Within DFT (r2SCAN), manganese(III) arsenate (space group I41md, tetragonal) is found to have a density ρ of 5.47 g/cm3, an atomization energy per atom of 4.49 eV per atom and a density of states at the Fermi level of 0.135 per eV per atom.